Task: estimate the r2SCAN+rVV10 result for a free-standing (111) film of 6 cation layers cut from polar orthorhombic (Pca21) ZrO2 (polar axis c, with 1 × (OH⁻ added on the positive face and H⁺ added on the negative face), doped with 1 Sr for Zr and 1 O vacancy per 46 Å² cell, dopants in the middle layers) (remark: not checked against measurements; the doped film is only metastable).
Answer: doping reaction energy (reactant: rock-salt SrO, by-product: monoclinic ZrO₂) 1.165 eV per Sr